Calculated properties

[rev-vdW-DF2] formation of Al(CH₃)₂* and CH₃* from Al(CH₃)₃* on the (0001) facet of Ru already carrying 5.9 CH₃* per nm², lateral cell area: 1.02 nm² (remark: this method missed its lab check on clean surfaces' barriers; the layer rearranges into a higher form than its reference, and a lower one may exist): activation barrier relative to the adsorbed reactant = 0.32 eV, Ea,app (from the gas-phase reactant) = -0.82 eV
[HSE06-D3(BJ)//r2SCAN+rVV10] chlorinated monoclinic HfO2(-111), with 9.2 Cl per nm², reaction Hf* + 4 Cl* + 2 C2H6(g) → Hf vacancy + HfCl2(C2H5)2(g) + 2 HCl(g) at a top Hf atom (originally bonded to 4 O and 3 Cl), 1.31 nm² cell (remark: r2SCAN+rVV10 missed its lab check on which materials etch; includes the strain of a crowded layer; may include a rearrangement of the surface): net reaction energy per atom removed = 6.21 eV
[rev-vdW-DF2] HF/MoSi₂(10-11) (hexagonal phase, Si termination) (remark: this method missed its lab check on binding energies): harmonic-oscillator adsorption free energy at 10 Pa, 200 °C = 0.69 eV, harmonic-oscillator adsorption free energy at 10 Pa, 300 °C = 0.87 eV, harmonic-oscillator adsorption free energy at 10 Pa, 400 °C = 1.06 eV
[PBEsol ΔSCF on r2SCAN+rVV10 geometries] OH-terminated amorphous SiO₂ (4.1 OH nm⁻²), O atom (in C2H4O; bonded to C, and to Si of the surface; accepting an H bond from O) of reacted MeCHO (inserted into a surface Si-O bond), adsorbed at a surface density of 0.69 × 10¹⁴ per cm² (remark: not checked against measurements; one small patch, and a learned potential made the glass; the surface is metastable, as it has a lower form; other products may be lower): core-level O 1s binding-energy shift (relative to O bonded to C in gaseous MeCHO) = -0.14 eV
[CCSD(T)//ωB97X-D3(BJ)] gaseous VO2, name: vanadium dioxide (remark: not checked against measurements): AEA = 1.92 eV
[transition-state theory on r2SCAN+rVV10] Si(100) (2×1) surface with two H per dimer, one on each dimer atom, reaction Si-H* + Si(nPr)Cl3 → Si-Si(nPr)Cl2* + HCl (ligand exchange on a hydrogen-ended surface), lateral cell area of 1.18 nm² (remark: not checked against measurements; another reaction may be faster): log10 k_ads→TS (k in s⁻¹) at 300 °C = -3.3, log10 k_ads→TS (k in s⁻¹) at 400 °C = -1.0
[HSE06] Σ51 (117)[1-10] symmetric tilt grain boundary in diamond-cubic Ge (remark: not checked against measurements; may depend on the cell's size): GBE (grain boundary energy) = 0.509 J m⁻²
[HSE06 (relaxed in HSE06)] N_O defect in a-In-Ga-Zn-O with a cation ratio of In:Ga:Zn = 2:3:1, fourfold O site in the pristine host, with Ga at 1.98 Å and In at 2.14, 2.20 and 2.28 Å (remark: a learned potential made the glass; not checked against measurements, and a related check on crystals missed; the RPA puts such levels lower in energy; one site in one model): (1-/1+) thermodynamic transition level below the conduction band edge = 0.87 eV
[r2SCAN] InGaZnO4 (R3m) with Sb on 6.25% of the Zn sites (7.7×10²⁰ cm⁻³), crystal with Ga and Zn in separate layers, periodic array of neutral dopants, at the undoped r2SCAN lattice, site symmetry m, no spin-orbit coupling (remark: the same calculation in HSE06 missed its lab check): theoretical change in Eg on adding as many electrons to the undoped host in jellium = -0.001 eV, blue shift of the absorption edge of the undoped host at the same electron concentration in jellium = 1.007 eV, optical effective mass of the undoped host with the same number of electrons added in a jellium background = 0.390 m_e, unscreened ħω_p (undoped host, same electron count, jellium background) = 1.65 eV
[r2SCAN+rVV10] W(110) with 0.9×10¹⁴ cm⁻² F adsorbed on the terrace, etch step *W + *F → WF(g) (the W is an adatom, and takes F from the terrace), A = 1.13 nm² per surface cell (remark: the saddle may be that of another motion): W-F separation at the saddle point (bond formed in the reaction) = 3.20 Å, W-F interatomic distance at the saddle point, shorter of two bonds the reaction breaks = 3.02 Å, W-F interatomic distance at the saddle point, longer of two bonds the reaction breaks = 3.83 Å, lower bound on the imaginary frequency of the transition state = 63 cm^-1
[rev-vdW-DF2] the reaction CH3C(CH3)C(CH3)CH3* → CH3C(CH2)C(CH3)CH3* + H* on Ru/Si-terminated CsCl-type RuSi(110) (remark: this method missed its lab check): activation barrier relative to the adsorbed reactant = 0.83 eV, Ea,app (from the gas-phase reactant) = 0.07 eV
[scalar-relativistic MP2] isolated neutral Se–Tl atom pair, head-on approach along the lowest potential curve found, at the stated c.m. energy (remark: not checked against measurements; lacks spin-orbit coupling, which matters here): distance of closest approach at 1 eV = 1.922 Å, distance of closest approach at 3 eV = 1.839 Å, distance of closest approach at 10 eV = 1.669 Å, distance of closest approach at 30 eV = 1.453 Å, distance of closest approach at 100 eV = 1.185 Å
[LAK + Landauer transport] Si substituting for Al at the (101)[010] symmetric tilt grain boundary in θ-CuAl2, 4.34 solute atoms per nm² (remark: the same calculation in r2SCAN missed its lab check on pure metals' clean boundaries; a lower structure of the clean boundary exists; may not be converged): RA_doped − RA_clean = 0.135 fΩ m², area-normalized resistance = 0.812 fΩ m², electron reflection coefficient R (mean) = 43.7 %, Landauer–Büttiker conductance per unit area = 0.5387 ×10¹⁵ S/m²
[PBEsol ΔSCF on r2SCAN geometries] CuAu-type InGaAs₂, hafnium dopant on a gallium site, In and Ga in alternate (001) planes (the real alloy is mostly random), charge +1, atom: Ga with 4 As at 2.46 to 2.50 Å, 4.2 Å from the defect (remark: such values missed their lab check, which had only other elements; one k-point can split like atoms by about 0.3 eV): ΔBE(Ga 2p) vs. defect-free bulk = 0.22 eV
[r2SCAN] complex of one oxygen vacancy and 2 hydrogen atoms near the a-HfO₂/a-In₂O₃ interface, distance from interface 1 into the amorphous HfO₂: 5.4 Å (remark: one site in one model; a nearby site is lower; a lower state of another sort isn't counted; a lower structure may be missing; the passivant doesn't stay bonded at the defect; not checked against measurements): binding energy of 2 H relative to free atoms (positive = bound), with the Fermi level at the valence band maximum of amorphous In₂O₃ = 8.62 eV, total detachment energy of 2 H to free atoms, Fermi level at midgap of amorphous In₂O₃ = 7.49 eV, energy required to remove 2 H as free atoms, with EF at the CBM of amorphous In₂O₃ = 6.37 eV
[rev-vdW-DF2//r2SCAN+rVV10] TiN (100) surface, bare before adsorption, with 11.2 × 10¹⁴ O atoms/cm² adsorbed, reaction H2O(g) → O(surface) + H2(g), A = 0.71 nm² per surface cell (remark: not checked against measurements; a rebuilt layer, which a real surface needn't reach; the slab may be too thin): mean reaction energy between zero coverage and this coverage = -0.61 eV